First-principles data

Task: estimate the r2SCAN+rVV10 result for NaHgSb (space group P63mc, #186).
Answer: Hg–Sb nearest-neighbor distance 2.89 Å and Na–Hg nearest-neighbor distance 3.10 Å

Q: What does r2SCAN+U+rVV10 give for TlMnVCl6 (space group C2, #5)?
A: The theoretical min. direct gap is 1.18 eV and the theoretical band gap with SOC is 1.13 eV.

Task: estimate the r²SCAN result for Co2NiPt (space group P4/mmm, #123).
Answer: ΔHf -0.1 eV per atom

Q: What does r2SCAN+rVV10 give for C28H26Mn2N4O10 (space group P-1, #2)?
A: The stiffness coefficient c45 is -5.1 GPa, the stiffness coefficient c46 is 5.6 GPa and the stiffness coefficient c56 is -6.1 GPa.